DFT results

ScPdAl4 (Cmcm, no. 63) by r2SCAN → resistivity times mean free path along worst axis 42.3 ×10⁻¹⁶ Ω m²
Y5In2Ga2 (Cmce, no. 64) by r2SCAN → resistivity times mean free path along worst axis 42.7 ×10⁻¹⁶ Ω m²
Y4RhZn2Al (R-3m) by r2SCAN → resistivity times mean free path along worst axis 23.8 ×10⁻¹⁶ Ω m²
Au2GaBi2 (C2/m) by r2SCAN → resistivity times mean free path along worst axis 20.4 ×10⁻¹⁶ Ω m²
Y5PSe5 (C2/m, no. 12) by r²SCAN+rVV10 → resistivity times mean free path along worst axis 32.6 ×10⁻¹⁶ Ω m²
LaAg2Al (Pnma, no. 62) by r2SCAN → resistivity times mean free path along worst axis 31.7 ×10⁻¹⁶ Ω m²
Ta4C3 (R3m, no. 160) by r2SCAN → resistivity times mean free path along worst axis 60.0 ×10⁻¹⁶ Ω m²
YPd2Ag3 (P6/mmm, no. 191) by r2SCAN → resistivity times mean free path along worst axis 18.4 ×10⁻¹⁶ Ω m²
Zn6GaAl5 (Cmmm, no. 65) by r2SCAN → resistivity times mean free path along worst axis 7.76 ×10⁻¹⁶ Ω m²
Sr2MgAu4Si3 (P-4m2, no. 115) by r2SCAN → resistivity times mean free path along worst axis 16.4 ×10⁻¹⁶ Ω m²
SrCoIn5 (P4/mmm, no. 123) by r2SCAN → resistivity times mean free path along worst axis 27.9 ×10⁻¹⁶ Ω m²
Ca4Pd3Ag2 (C2/m, no. 12) by r2SCAN → resistivity times mean free path along worst axis 22.0 ×10⁻¹⁶ Ω m²
BaRuIrGe2 (I-4m2, no. 119) by r2SCAN → resistivity times mean free path along worst axis 30.6 ×10⁻¹⁶ Ω m²
Y3Rh9Sn3P2 (P-62m) by r2SCAN → resistivity times mean free path along worst axis 62.2 ×10⁻¹⁶ Ω m²
HfTiCAs (P63mc, no. 186) by r2SCAN → resistivity times mean free path along worst axis 19.2 ×10⁻¹⁶ Ω m²
LaSc3Ni8 (P3m1, no. 156) by r2SCAN → resistivity times mean free path along worst axis 27.0 ×10⁻¹⁶ Ω m²
NbNi2B2 (Cmc21, no. 36) by r2SCAN → resistivity times mean free path along worst axis 25.4 ×10⁻¹⁶ Ω m²
Ni3Pt2Cu (C2/m, no. 12) by r2SCAN → resistivity times mean free path along worst axis 13.5 ×10⁻¹⁶ Ω m², spin polarisation of current 62 %
Y3ScSb2 (Ibam) by r²SCAN+rVV10 → resistivity times mean free path along worst axis 75.5 ×10⁻¹⁶ Ω m², spin polarisation of current 8 %
MgInGa (P-62m, no. 189) by r2SCAN → resistivity times mean free path along worst axis 19.2 ×10⁻¹⁶ Ω m²
Y2RuSi2 (C2/m) by r2SCAN → resistivity times mean free path along worst axis 43.4 ×10⁻¹⁶ Ω m², spin polarisation of current 27 %
Ca8NiCu2 (C2/m, no. 12) by r²SCAN+rVV10 → resistivity times mean free path along worst axis 35.9 ×10⁻¹⁶ Ω m²
Ti3VMo (C2/m) by r2SCAN → resistivity times mean free path along worst axis 21.2 ×10⁻¹⁶ Ω m²
ScCoRu2C (P4/mmm) by r2SCAN → resistivity times mean free path along worst axis 21.4 ×10⁻¹⁶ Ω m²